Simulation summary

Formula & Symmetry & Method & Calculated band gap [eV] & experiment \\
\hline
monoclinic hafnium(IV) silicate & P2, #3 & r2SCAN0 & 7.47 & HfSiO4 (amorphous): band gap = 6.0 eV \\
InGa2Al2Sb5 & Cm & AM05 & 0.23 & - \\